ZnMnScS4(001) (Imma, No. 74), 2 S termination above 2 Sc and, on the other side, Zn termination above Mn2S4; DFT (r2SCAN); mean surface energy 0.57 J/m²; mean tensile surface stress averaged over directions 1.4 N/m
IrSe2 (P-1, No. 2); r2SCAN+rVV10; layer electron affinity 4.58 eV; layer thickness between outermost nuclei 2.96 Å; layer spacing in the crystal 5.87 Å; shortest contact between layers 3.65 Å
SrCa3O4 (Pm-3m, No. 221), strontium-site lithium, in the growth that favours it most; r2SCAN with HSE06 band edges (remark: further charges may be stable); formation energy with Fermi level at valence band top (charge +1) 2.06 eV; formation energy with Fermi level at valence band top (charge 0) 1.35 eV; formation energy with Fermi level at valence band top (charge -1) 2.26 eV
ZnIn2Te3Se (P1, No. 1), vacancy on the selenium sublattice; r2SCAN+rVV10 with HSE06 band edges (remark: further charges may be stable); zero phonon line (electron capture at charge +2) 1.11 eV; relaxation energy (electron capture at charge +2) 0.84 eV; mean phonon energy (electron capture at charge +2) 7 meV; lower bound on the Huang Rhys factor (electron capture at charge +2) 112.7; classical barrier to nonradiative capture (electron capture at charge +2) 0.02 eV
zinc-blende MnSe(100) (F-43m, No. 216), a half layer of Mn termination above Se, from the bulk band edges; hybrid DFT (HSE06); electron affinity 4.75 eV
CaCo2Cl6 (C2/m, No. 12); r2SCAN+U+rVV10; formation energy -1.53 eV per atom
tolovkite (IrSbS) (P213), (110) surface, ending in S over Ir, from the bulk band edges; DFT (r2SCAN); ionization energy 5.54 eV
Zn2TiO4 (P4322), Cl on O's site, site 8d at 0.02 0.26 0.25; r2SCAN with HSE06 band edges (remark: further charges may be stable); unpaired electrons (charge +1) 0.00; unpaired electrons (charge 0) 1
Pt3In2 (P6_3/mmc, No. 194), neutral vacancy on the platinum sublattice, Pt-rich; DFT (r2SCAN); unrelaxed formation energy 1.67 eV; change of net moment 0.0 μB
Si, migration of the calcium interstitial, 2+ charge state; DFT (r2SCAN); migration barrier (in all three dimensions) 1.60 eV
Al6Ge5 (R-3c, No. 167), germanium-site carbon, site 12c at 0 0 0.14, in the growth that favours it most; r2SCAN with HSE06 band edges; formation energy with Fermi level at valence band top (charge 0) 1.90 eV; formation energy with Fermi level at valence band top (charge -1) 2.81 eV; formation energy with Fermi level at valence band top (charge -2) 3.81 eV
ZnSn(As1−xPx)2 (x = 0.75) (I-42d, No. 122), randomly mixed alloy; hybrid DFT (HSE06); gaps to the conduction edge at other points (zone-boundary point k = (0.5, 0.5, 0)) 1.74 eV
CdZnTeSe(01-18) (R3m, No. 160), a half layer of CdSe termination above ZnTe, from the bulk band edges; r2SCAN+rVV10; ionization energy 5.56 eV
ZnGaON (Pca21), C on N's site; r2SCAN with HSE06 band edges; transition level above valence band (+1/0) 0.64 eV; transition level below conduction band (+1/0) 2.03 eV; transition level above valence band (0/-1) 1.43 eV; transition level below conduction band (0/-1) 1.25 eV
alpha-Si3N4 (P31c), N on Si's site, site 6c at 0.08 0.51 0; r2SCAN with HSE06 band edges (remark: further charges may be stable); unpaired electrons (charge +1) 0.00; unpaired electrons (charge 0) 1; unpaired electrons (charge -1) 0.00; unpaired electrons (charge -2) 1; unpaired electrons (charge -3) 0.00
InAsSe3(150) (Cmc2_1, No. 36), Se termination above AsSe; r2SCAN+rVV10; surface energy 0.36 J/m²